Calculated properties

RPBE//r2SCAN+rVV10 predicts that the reaction CH3* + H* → CH4(g) (recombinative desorption) at the two atoms of one dimer (Ge-CH3 and Ge-H) on H/Si(001)-(2×1), H-covered everywhere but the reaction site (2.36 nm² cell) (remark: r2SCAN+rVV10 missed its lab check on barriers) has an activation barrier of 2.30 eV and a reverse barrier (from the adsorbed products) of 1.67 eV. harmonic transition-state theory on RPBE//rev-vdW-DF2 predicts that the reaction SiBr2CH3* → CH3* + SiBr2* on Si/Ti-terminated C54-TiSi2(131) (axes a < b < c) (remark: only an estimate, as no saddle converged; a reactant or product has no intact minimum) has a log10 of the forward rate constant in s⁻¹ (200 °C) of -1.2, a log10 of the forward rate constant in s⁻¹ (300 °C) of 1.3 and a log10 of the forward rate constant in s⁻¹ (400 °C) of 3.1. DFT (LDA) gives polar orthorhombic (Pca21) ZrO2 with Ge on 6.25% of the cation sites, with the dopants filling adjacent cation planes in turn, normal to the polar phase's b axis (stress-free, Zr30Ge2O64 cell, uniform polarization reversal through the tetragonal structure) (remark: not checked against measurements) a switching barrier of 3.9 meV per formula unit, an energy of the reversed state relative to the start, with the dopants left in place of 0.5 meV per formula unit and a spontaneous polarization (half the charge switched along c) of 46.4 μC/cm². DFT-HSE06 predicts that an O vacancy near the interfaces of HfO2 over SiO2 on Si(110) (2.2 Å into the amorphous SiO2 from interface 2, the first interface of SiO2 with HfO2, at a site bonded to 1 Hf + 1 Si) (remark: one site in one model; this method missed its lab check) has an isotropic Si-29 hyperfine coupling of the atom with the most spin (charge state +1) of -661.6 MHz.